DFT-PBEsol predicts that an ultrathin sheet of zirconium diselenide (-1.2% uniaxial strain along a shortest lattice vector) (remark: without LO-TO splitting) has a highest phonon wavenumber at q = 0 (without LO–TO splitting) of 260 cm⁻¹. DFT-r2SCAN predicts that an ultrathin sheet of gallium(III) nitride has an EA of 2.8 eV.